Calculated properties

We ran r²SCAN+rVV10 on ferroelectric orthorhombic (Pca2_1) Hf$_{0.5}$Zr$_{0.5}$O$_2$(001) sandwiched between short-circuited Si-terminated CoSi$_2$(001) electrodes (8 cation planes thick, ordered alloy, fluorite-type CoSi2 strained to fit the film, abrupt single-domain model, polarization counted from cubic fluorite, with 1/2 O removed and 1/2 F added for each outermost cation at its top interface, at the top electrode) (remark: this method missed its lab check; the electrode is strained by up to 5.1%; includes any change in the interface's bonding) and found that its change in the electron barrier on polarization switching (pointing away from the electrode minus toward it) is -0.68 eV and its effective screening length is -0.052 Å.
We ran HSE06 on the V$_{\mathrm{P}}$-Si$_{\mathrm{In}}$ associate in cubic InP (F$\bar{4}$3m, no. 216) (most stable geometry for each charge state) (remark: the pair may not be bound) and found that its lowest principal value of the elastic dipole (positive if it expands the crystal) (charge +2, Fermi level at the valence band top) is -2.3 eV, its middle principal value of the elastic dipole (positive if it expands the crystal) (charge +2, Fermi level at the valence band top) is -2.3 eV and its highest principal value of the elastic dipole (positive if it expands the crystal) (charge +2, Fermi level at the valence band top) is 1.9 eV.